At the PBE0-D3(BJ)//ωB97X-D3(BJ) level, the gas-phase dissociative electron attachment e⁻ + PhNHMe → C6H6N (SMILES [NH]c1ccccc1) + CH3⁻ (parent molecule: N-methylaniline) (remark: not checked against measurements) shows a thermochemical threshold E$_{th}$(0 K) of 3.12 eV. According to transition-state theory on HSE06-D3(BJ)//r2SCAN+rVV10, the reaction O-AlMe2* + H2O → O-AlMe(OH)* + CH4 (co-reactant's ligand exchange; following O-H* + AlMe3 → O-AlMe2* + CH4; the grafted Al is bonded to one O and one OH of the surface) on SiO$_{2}$(101) surface (α-cristobalite) bearing 4.9 OH/nm² as single silanols (1.63 nm² slab cell) (remark: r2SCAN+rVV10 missed its lab check on barriers) has a log10 k (s⁻¹) for barrier crossing from the adsorbed state, 400 °C of 6.1. At the rev-vdW-DF2 level, HI_ads + O_ads -> OH_ads + I_ads on NbSi$_{2}$(10$\bar{1}$2) (Si-terminated) (remark: not checked against measurements; the surface itself rearranges) shows a ΔE$_{r}$ (each adsorbed species calculated separately) of -1.11 eV. According to LAK on r2SCAN geometries, an O atom (bonded to 1 In, 1 Ga and 1 Zn; 3.03 Å from the defect) at an O vacancy (charge 0; the missing O was bonded to 2 In, 1 Ga and 1 Zn; nearest metals In at 2.1 Å, Zn at 2.2 Å, In at 2.3 Å, Ga at 2.4 Å and Zn at 3.3 Å) in amorphous InGaZnO4 (remark: such values missed their lab check; a learned potential made the glass) has a nuclear quadrupole coupling constant C_Q of ¹⁷O of 4.08 MHz.